Computed values

PET-OMat-S (machine-learned potential) predicts that CoFe14Mn [Cmmm, no. 65] has an incompressibility of 144 GPa.
GGA-PBEsol gives SrRaSTe [R3m, no. 160] an incompressibility of 39 GPa.
PET-OMat-S (machine-learned potential) gives CaLaIrNi [Amm2] an incompressibility of 53 GPa.
PET-OMat-S+D3(BJ) (machine-learned potential) gives Hf2SSe3 [P3m1, no. 156] an incompressibility of 40 GPa.